Computed values

formula & case & method & remark & segregation energy from a substitutional site in bulk Ru (negative if bound) (most stable site) [eV] \\
\hline
S-doped (11$\bar{2}$3)[1$\bar{1}$00] symmetric tilt GB in hcp Ru & one solute atom per 0.83 nm² & RPBE & the same calculation in r2SCAN missed its lab check & -1.96 \\